{"formula": "defect pyrochlore potassium niobate", "case": "Hf replacing Nb, 1 out of 8", "xc": "SCAN0", "calculated HOMO-LUMO energy gap ΔEHL [eV]": 0.000, "net spin magnetic moment per cell [μB]": 1, "largest on-site spin moment [μB]": 0.094}
{"formula": "trigonal Pt5S8Se2", "sg": "P-3m1", "xc": "r²SCAN+D3(BJ)", "lattice parameter along the a axis [angstrom]": 3.583, "cell length c [angstrom]": 25.71}
{"formula": "β-mercury sulfide", "case": "Sb replacing S, 1 out of 16", "xc": "r²SCAN", "substitution energy [eV]": 1.51}
{"formula": "monoclinic FeAsO4", "sg": "P21/c", "xc": "HISS", "remark": "not the ground state", "calculated band gap [eV]": 4.75}
{"formula": "PtZnIn", "sg": "F-43m", "case": "(110) surface, 4.3 Å film", "xc": "HSE", "average DOS within approximately ±0.2 eV of the Fermi level [states/eV per atom]": 0.285}
{"formula": "monoclinic Ti6CN2O3", "sg": "C2/m", "xc": "PBEsol+DMFT", "largest paramagnetic-state d-shell local moment at long times [μB]": 0.134, "largest unscreened (instantaneous) d-shell local moment [μB]": 1.484, "QP mass enhancement": 1.227}
{"formula": "monoclinic GeSi6C6Sn", "sg": "Cm", "case": "neutral Si vacancy (site 4 of 6), 42-atom supercell, referenced to the pure elements", "xc": "HSE", "remark": "doubtful: it includes the strain energy of another functional's geometry", "defect formation energy [eV]": 6.48}
{"formula": "orthorhombic caesium tetrafluoroborate", "sg": "Pnma", "xc": "r²SCAN+rVV10", "calculated largest gap near EF [eV]": 8.764, "calculated HOMO-LUMO energy gap ΔEHL [eV]": 8.764}
{"formula": "tetragonal Sc2CoNiGa10", "sg": "P4/mmm", "case": "neutral antisite Ga on the Sc sublattice, 28-atom supercell, referenced to the pure elements", "xc": "r²SCAN", "defect formation energy [eV]": 3.56}
{"formula": "trigonal Ta2TiSiC4", "sg": "P3m1", "case": "(11-20) surface, 4.9 Å thick layer", "xc": "HISS", "calculated band gap [eV]": 0.63}
{"formula": "monoclinic IrGeSe", "sg": "P2_1", "xc": "PET-OMAD-S (machine-learned potential)", "cell volume per atom [Å^3/atom]": 17.7}
{"formula": "rhombohedral Au8Al3", "sg": "R-3c", "xc": "r²SCAN", "ΔHf [eV atom⁻¹]": -0.28}
{"formula": "orthorhombic NbPt2", "sg": "Immm", "xc": "r²SCAN", "ΔHf [eV atom⁻¹]": -0.77}
{"formula": "orthorhombic La2Cu2O5", "sg": "Pbam", "case": "(010) surface, 10.4 Å thick layer", "xc": "DFT-LDA", "work function Φ [eV]": 4.55}
{"formula": "monoclinic arsenic selenide", "sg": "C2/m", "case": "C replacing As (3-fold site), 1 out of 12", "xc": "rVV10", "remark": "doubtful", "substitution energy [eV]": 3.13}
{"formula": "trigonal HfZr2MoN4", "sg": "P3m1", "case": "C replacing N (next to 3 Hf and 3 Mo), 1 out of 16", "xc": "GAM", "substitution energy [eV]": 0.34}